Task: estimate the LDA result for fluorite CdF2 [Fm-3m, no. 225].
Answer: highest Γ-point phonon frequency including LO-TO splitting 390 cm-1 and LO phonon frequency at Γ 390 cm-1
Measurements on it find a zone-centre LO phonon of 404 cm⁻¹ (fluorite, 298 K).

Q: What does r²SCAN+D3 give for orthorhombic BeSiN2 [Pna21]?
A: The bulk modulus K is 241 GPa.